Simulation summary

| Compound | Theory | Remark | ΔG$_{ads}$ (harmonic approximation, 200 °C, 10 Pa) [eV] | ΔG$_{ads}$ (harmonic approximation, 300 °C, 10 Pa) [eV] | ΔG$_{ads}$ (harmonic approximation, 400 °C, 10 Pa) [eV] |
|---|---|---|---|---|---|
| AlH2I adsorbed on Al/Ni-terminated NiAl(110) | rev-vdW-DF2 | this method missed its lab check on binding energies | -0.74 | -0.47 | -0.21 |